First-principles data

compound & space group & theory & magnetic moment [μ_B/atom] \\
\hline
Mo2NbVSe8 & Pmm2 & DFT-r2SCAN & 0.1 \\